Computed values

Calculations on an Ag dopant on a Zn site in Sc$_{2}$Cu$_{2}$Zn (P4/mbm) (1 in 6) with r2SCAN yield a density of states within about 0.4 eV of the Fermi level of 0.739 states/eV per atom.
Calculations on a Pd dopant on an Ir site in Sc$_{4}$Ir$_{2}$In (R$\bar{3}$m) (1 in 8) with r²SCAN+SOC yield a density of states within about 0.4 eV of the Fermi level of 0.532 states/eV per atom.
Calculations on a Ga dopant on a Cd site in CdBi$_{2}$ (I4$_{1}$22) (1 in 8) with r2SCAN yield a density of states within about 0.4 eV of the Fermi level of 0.154 states/eV per atom.
Calculations on a Sn dopant on an Al site in Mn$_{4}$AlGe (Pmc2$_{1}$) (1 in 4) with r2SCAN (remark: doubtful: the cells may differ in a second way, such as a distortion that only some of them made, so their differences needn't come from the stated change) yield a lattice constant a of 4.235 Å, a lattice constant b of 8.128 Å, a lattice constant c of 5.124 Å and a change in volume per atom of 5.511 %.
Calculations on a neutral Hg-on-Zn antisite (site 2 of 7) in HgZn7SeTe7 (Pm) (32-atom cell, from the pure elements) with r²SCAN+SOC (remark: doubtful: it includes the strain energy of another functional's geometry) yield a defect formation energy of 0.82 eV.
Calculations on a vanadium dopant on a Mo site in Nb$_{2}$Mo$_{2}$O$_{11}$ (R$\bar{3}$m) (1 in 4) with r²SCAN+D3(BJ) yield a substitution energy of 1.17 eV.
Calculations on a (110) thin film of Ti$_{3}$W$_{2}$Zn (about 9 Å thick) with BEEF-vdW yield a density of states within about 0.2 eV of the Fermi level of 1.317 states/eV per atom.
Calculations on the (10-10) surface of Co3Pd (P63/mmc) (8.9 Å film) with r2SCAN yield a mean distance to the nearest neighbour of 2.430 Å, a distance between the film's outermost nuclei of 7.568 Å and a shortest distance between two atoms of 2.350 Å.